DFT results

polar orthorhombic (Pca21) Hf0.5Zr0.5O2 with La on 6.25% of the cation sites and compensating vacancies on 1.56% of the O sites, (111) film at +2% biaxial strain, one quasi-random Hf15Zr15La2O63 cell, uniform polarization reversal with the polar and spacer layers swapping roles / DFT (r2SCAN) (remark: the same calculation in r2SCAN+rVV10 missed its lab check; real films switch at far lower fields) / intrinsic coercive field for forward switching, from the steepest slope of the energy path: 6.1 MV/cm / ideal coercive field from the steepest point of the switching energy profile, backward: 4.1 MV/cm
a-GaZnO (Ga:Zn = 1:1), Zn atom (bonded to 5 O; 2.75 Å from the defect) at an O vacancy holding one H (charge -1; as H on metal; the missing O was bonded to 3 Ga; nearest metals Ga at 1.8 Å, Ga at 1.9 Å, Ga at 2.3 Å, Zn at 3.1 Å and Zn at 3.2 Å) / DFT (r2SCAN) (remark: not checked against measurements; a learned potential made the glass; metals trap two of the electrons, and in HSE06 such forms are almost never as stable as charge +1; without the cell's charged background, about 0.2 eV higher per unit of positive charge; with the core hole its sign may differ) / initial-state contribution to the Zn 1s binding energy shift from the average over Zn atoms in the defect-free film: -0.37 eV / initial-state Zn 1s core-level binding energy shift relative to the same atom in the defect-free structure: -0.11 eV
amorphous SiO2 surface bearing 4.1 OH groups per nm², reaction Hhfac → hfac* + H* (by O-H scission, opening one of the surface's Si-O bonds; Hhfac = hexafluoroacetylacetone (enol)), supercell area 1.45 nm², p_gas = 10 Pa / transition-state theory on optB88-vdW//r2SCAN+rVV10 (remark: r2SCAN+rVV10 missed its lab check on sticking probabilities; one patch of a glass that a learned potential made; the slab has a lower form; with estimated vibrations) / log10 of the forward rate constant from the adsorbed state (s⁻¹) at 250 °C: 0.9
decomposition of adsorbed Ir(CH2CHCH2)(CH2CHCH) to adsorbed Ir(CH2CHCH2) and adsorbed CH2CHCH on the Ir(111) surface / harmonic transition-state theory on rev-vdW-DF2 (remark: this method missed its lab check on barriers) / log10(kf/s⁻¹) at 200 °C: 8.6 / log10(kf/s⁻¹) at 300 °C: 9.5 / log10(kf/s⁻¹) at 400 °C: 10.1 / log10 of the reverse rate coefficient in s⁻¹ per surface site at 300 °C, for unit coverages of the reacting species: 9.1
amorphous InGaZnO4 (cooled at 3 K/ps), O atom (neighbours Ga at 1.81 Å (which has 3 O), Zn at 1.96 Å (4 O), In at 2.20 Å (5 O); 1.99 Å from the defect) at an O vacancy (charge +1; the missing O was bonded to 3 Ga; nearest metals Ga at 1.8 Å, Ga at 2.0 Å, Ga at 2.4 Å, Ga at 2.8 Å and Zn at 3.4 Å) / DFT (r2SCAN) (remark: a learned potential made the glass; this form is never the stable one in HSE06) / Ns↑ − Ns↓ in the atom's PAW sphere: 0.004 electrons / p-electron spin moment of the atom within its PAW sphere: 0.078 electrons
vacancy-compensated Gd-doped Pca2₁ Hf0.5Zr0.5O2, Gd on 6.25% of cation sites and vacancies on 1.56% of O sites, Hf15Zr15Gd2O63 SQS supercell, one configuration, matched to the polar phase's (111) plane at -2% biaxial strain, own lowest-energy orientation / DFT (LDA) (remark: not checked against measurements) / shortest lattice parameter of the pseudocubic cell: 4.993 Å / bpc (apc ≤ bpc ≤ cpc): 5.019 Å / length of the longest pseudocubic cell edge: 5.163 Å
SiC(ads) on NiAl(110) with Al/Ni termination / RPBE//rev-vdW-DF2 (remark: the same calculation in rev-vdW-DF2 missed its lab check) / reaction energy to form it from the gases CH4, SiH4 and H2: 2.68 eV
TiN [Fm-3m], Cu replacing Ti (Cu_Ti), rich limits from the elemental reference phases or the onset of spontaneous vacancy formation, neglecting secondary compound phases / RPBE on r2SCAN geometries (remark: not checked against measurements) / solution energy of Cu under Ti-rich conditions, relative to bulk Cu: 3.44 eV / solution energy of Cu under N-rich conditions, relative to bulk Cu: 1.67 eV